Calculated properties

Compound; Space group; Case; Theory; Remark; Magnetic moment [μB/atom]; measured
Ni₃Co₄Ru; Pmmm; -; PBEsol; -; 0.95; -
hcp Ni; -; +3% uniaxial strain parallel to [0001]; LDA; -; 0.59; unstrained Ni (fcc, Fm-3m): saturation moment per atom 0.61 μB (298 K)
Al₂Pt₂CoCrTi₂; Pmmm; -; PBEsol; -; 0.08; -
C₁₀H₁₄N₄NiO₁₀; P1̄; -; rVV10; -; 0.05; -
Ni₁₆RuCo; C2/m; constrained to the CoRuCu₁₆ lattice; PBEsol; -; 0.74; -
Al₈Cu₄U; I4/mmm; -; r2SCAN; doubtful: the cell isn't fully relaxed; 0.24; -
CrLi₃H₆; C2/m; -; HSE06; -; 0.30; -
PtCr; Pmma; -; PBEsol; -; 0.00; -